Simulation summary

Crystal; Space group; Method; Result
Cu3SbSe3; Pnma, no. 62; r²SCAN; "rms displacement of Se along the a axis at 298 K 0.114 angstrom; root-mean-square displacement of selenium atoms along b at 298 K 0.114 angstrom; Se c-axis RMS displacement at 298 K 0.115 angstrom"
CrPTeS3; C2/m, no. 12; r2SCAN+rVV10; "rms displacement of Cr along the a axis at 298 K 0.089 angstrom; root-mean-square displacement of chromium atoms along b at 298 K 0.095 angstrom; Cr c-axis RMS displacement at 298 K 0.123 angstrom; rms displacement of P along the a axis at 298 K 0.088 angstrom; root-mean-square displacement of phosphorus atoms along b at 298 K 0.102 angstrom; P c-axis RMS displacement at 298 K 0.121 angstrom"